Calculated properties

r2SCAN on HSE06 geometries gives the Si_C-Va_C complex in 4H-silicon carbide (4H polytype, charge -1, spin 1/2, on the quasi-cubic site of C and the quasi-cubic site of C, about C1 symmetry, nucleus: Si with 4 C at 1.89 to 1.90 Å, 6.07 Å from the atom with the most spin) a net spin on the atom (in its Voronoi cell) of 0.021 electrons. ωB97X-D3(BJ) gives gaseous ZnH(hmds)⁻ (doublet, anion of: (bis(trimethylsilyl)amido)hydridozinc) (remark: the ion is at best metastable) a zero-point energy of 6.350 eV. HSE06 on r2SCAN geometries gives P63mc GaN containing 2.7×10²¹ cm⁻³ of Ge_Ga substitutional defects (6.25% of Ga sites) (periodic neutral impurities, r2SCAN lattice of the undoped host, spin-orbit coupling neglected) (remark: not checked against measurements) a band velocity relative to the undoped band's (corrected for the array's band folding, at the Fermi surface) of 1.05, a spectral weight kept by the unfolded band (at the Fermi surface) of 90 %, a share of the band on Ge (at the Fermi surface) of 8.7 % and a share of the band on the replaced atom before doping (at the Fermi surface) of 2.1 %. r²SCAN gives a Zn atom (bonded to 4 O; 2.62 Å from the defect) at an O vacancy (charge 0; the missing O was bonded to 2 Ga and 1 Zn; nearest metals Ga at 2.1 Å, Ga at 2.4 Å, Zn at 2.6 Å, In at 3.6 Å and In at 3.6 Å) in low-density amorphous structure of InGaZnO4 at 4.75 grams per cubic centimetre (remark: such values missed their lab check; a learned potential made the glass) a quadrupole coupling C_Q of ⁶⁷Zn of 35.8 MHz and a field-gradient asymmetry η of 0.55. RPBE on rescaled r2SCAN geometries gives a freestanding 0.19-nm-thick (100)-oriented thin film of rhodium metal [Fm-3m, #225] (1 ML, T = 300 K, I ∥ [011]) (remark: not checked against measurements) a ballistic conductance per width of 6.35 G₀/nm, a ballistic conductance per cross-sectional area of 2.56 ×10¹⁵ S/m², a ratio to the bulk's ballistic conductance per area of 1.13, a ratio to the bulk's conductivity (at the same constant relaxation time) of 1.14 and a share of the ballistic conductance in the majority spin channel of 33 %. DD-r2SCAN predicts that the point defect O_i in α-aluminum oxide [R-3c, #167] (global-minimum configuration found for each charge state) (remark: not checked against measurements) has a transition level above valence band (+1/0) of 2.14 eV, a pressure coefficient of the transition level's height above the valence band (+1/0) of -14 meV/GPa and a pressure coefficient of the transition level's depth below the conduction band (+1/0) of 64 meV/GPa. r2SCAN on r2SCAN+rVV10 geometries predicts that a Cl atom (in ClF, which has no bond to the surface; bonded to F) of reacted ClF3 (split into ClF (with no bond to the surface), CH3F (with CH3 from the slab, with no bond to the surface) and F (on Si)) on amorphous SiO2 surface at a coverage of 4.1 Si-CH3 groups per nm² (adsorption density 0.69 nm⁻²) (remark: one small patch, and a learned potential made the glass; other products may be lower) has a Bader charge of Cl (ground state) of 0.40 e. r²SCAN predicts that Li on Ga's site next to interstitial H in wurtzite GaN [P63mc] (charge -1, C3v symmetry, local vibrational mode: the highest of 6, mainly a stretch of N-H) has a harmonic wavenumber of 3562 cm-1, a harmonic wavenumber (D in place of the defect's H) of 2595 cm-1 and a harmonic wavenumber (¹⁵N in place of ¹⁴N at an N 1.01 Å from the defect's H) of 3555 cm-1. B2GP-PLYP-D3(BJ)//ωB97X-D3(BJ) gives the gas-phase dissociative electron attachment e⁻ + AlCl2(OPh) → AlCl(OPh)⁻ + Cl (remark: not checked against measurements) a thermochemical threshold energy at 0 K of 2.76 eV. PBE0-D3(BJ)//ωB97X-D3(BJ) gives the reactant complex of the gas-phase reaction Hf(CH3O)(MeCp)2(CH3) + cyclo[OSiH2OSiH2] → Hf(OSiH2OSiH2OCH3)(MeCp)2(CH3) (singlet; second reactant: a molecular model of a siloxane ring of two Si; surface modeled: silica) (remark: not checked against measurements) an enthalpy at 298 K relative to the separated reactants of -40.7 kJ/mol. r2SCAN+rVV10 predicts that single Sr atom on freestanding 1H-MoS2 monolayer with two adjacent S vacancies in the top S layer (remark: this method missed its lab check) has a binding energy (at its deepest site, against the free atom, positive if bound) of 4.39 eV, an energy relative to the free atom (at the transition state for passing through) of 3.56 eV, an energy relative to bulk Sr (at its deepest site) of -2.41 eV, an energy relative to bulk Sr (at the transition state for passing through) of 5.54 eV, an energy relative to an adatom on the pristine sheet (at its deepest site) of -2.66 eV and an energy relative to an adatom on the pristine sheet (at the transition state for passing through) of 5.29 eV. r2SCAN with HSE06 band edges + a hydrogenic model with r2SCAN's band mass gives interstitial Na in MgAl2O4 spinel [Fd-3m] (in the growth that favours it most, with chemical potentials relative to the elements of -0.04 eV for Na) (remark: a lower state may be missing; not checked against measurements) a formation energy with Fermi level at valence band top (charge 0) of 5.75 eV.